First-principles data

According to hybrid DFT (HSE06), monoclinic AsBiLu₂O₈ [#5] (+2.4% biaxial strain in the (001) plane) (remark: doubtful: the cells may differ in a second way, such as a distortion that only some of them made, so their differences needn't come from the stated change) has a theoretical VBM–CBM gap of 3.01 eV. At the MS1 level, orthorhombic ordered Ti₀.₅Hf₀.₅ [#51] shows a D(E) averaged from about 0.2 eV below to about 0.2 eV above EF of 0.920 states/eV per atom and a Fermi-surface average of vF of 3.086 10⁵ m/s. At the PET-MAD-S 1.6 (machine-learned potential) level, CdHg4STe4 [Imm2] shows a cell volume per atom of 33.4 Å3/atom. According to PET-MAD-S 1.6 (machine-learned potential), orthorhombic AlHg₂KS₄ [#23] has a bulk modulus K of 26 GPa. At the DFT (PBEsol) level, trigonal BaSb₂Sr₂ [#164] shows a C13 of 23.62 GPa, a C33 of 27.75 GPa, a C44 of 20.86 GPa, a Poisson's ratio νH in the Hill approximation of 0.282, a longitudinal sound velocity vl (polycrystalline) of 3.223 km/s and a transverse wave speed cT in a polycrystalline solid of 1.774 km/s. At the DFT (PBEsol) level, monoclinic Al₂InP₂Sb [#8] (remark: doubtful) shows a low-frequency dielectric constant of 13.0. According to DFT (r2SCAN), orthorhombic AlBGaP₃ [#44] has a formation enthalpy of -0.37 eV per atom. At the DFT (LDA) level, rhombohedral CdSe₃TeZn₃ [#160] shows a formation enthalpy of -0.56 eV per atom.